DFT (PBEsol) gives Ni3CdBiS2 [R-3m] a mass density of 8.21 g/cm3 and a total density of states (TDOS) at EF of 0.39 per eV per atom.

r²SCAN+D4 predicts that Bi2OS2 [C2/m] has a mass density of 6.87 g/cm3.

r2SCAN meta-GGA predicts that TiNiB [Cmcm] has a mass density of 6.25 g/cm3, an energy relative to the most stable decomposition products of 68 meV/atom, a crystal binding energy relative to isolated atoms of 5.89 eV atom⁻¹ and a total density of states (TDOS) at EF of 0.57 per eV per atom.

vdW-DF3-opt2 predicts that potassium hexahydridoplatinate (K2PtH6) [Fm-3m] has a mass density of 3.58 g/cm3 and an energy relative to the most stable decomposition products of -89 meV/atom.

r²SCAN+rVV10 gives anti-K2NiF4-type Ba4Bi2O a mass density of 6.33 g/cm3, an energy relative to the most stable decomposition products of -60 meV/atom and a crystal binding energy relative to isolated atoms of 4.13 eV atom⁻¹.

r2SCAN meta-GGA predicts that ZrRh3Ga2 [P-3m1] has a mass density of 10.01 g/cm3, an energy relative to the most stable decomposition products of 35 meV/atom and a total density of states (TDOS) at EF of 0.44 per eV per atom.

optB86b-vdW gives TeSe2 [C2] a mass density of 5.77 g/cm3 and an energy relative to the most stable decomposition products of -9 meV/atom.

r2SCAN meta-GGA gives NaAgBr2 [P4/mmm] a mass density of 4.82 g/cm3 and an energy relative to the most stable decomposition products of 4 meV/atom.

r2SCAN meta-GGA gives ThNiC [P42/mmc] a mass density of 10.05 g/cm3, a crystal binding energy relative to isolated atoms of 6.46 eV atom⁻¹ and a total density of states (TDOS) at EF of 0.679 per eV per atom.

r2SCAN meta-GGA gives Ba2NiSi [Pbcm] a mass density of 5.36 g/cm3, a crystal binding energy relative to isolated atoms of 3.61 eV atom⁻¹ and a total density of states (TDOS) at EF of 0.422 per eV per atom.

r²SCAN+rVV10 gives Li2PtGa2 [R-3m] a mass density of 8.32 g/cm3, an energy relative to the most stable decomposition products of -30 meV/atom, a crystal binding energy relative to isolated atoms of 3.74 eV atom⁻¹ and a total density of states (TDOS) at EF of 0.24 per eV per atom.

r²SCAN+rVV10 gives KBa4BiP2 [I4/mcm] a mass density of 4.74 g/cm3, an energy relative to the most stable decomposition products of 33 meV/atom and a crystal binding energy relative to isolated atoms of 3.54 eV atom⁻¹.